Calculated properties

amorphous-phase Al2O3, reaction Al-O + NH3 → Al-NH2 + H-O of one molecule with one Al-O bond, at one 1.77 Å bond picked as typical, with the attacked Al bonded to 4 O, and the leaving O to 3 Al at angles of 115° and 118° to the bond, with the molecule beside it, before it reacts; r2SCAN+rVV10 (remark: a learned potential made the glass; other bonds change too); distance from the attacked Al to the leaving O: 1.76 Å; distance from the attacked Al to the molecule's N: 3.08 Å; distance from the molecule's N to the transferred H: 1.03 Å; distance from the leaving O to the transferred H: 2.42 Å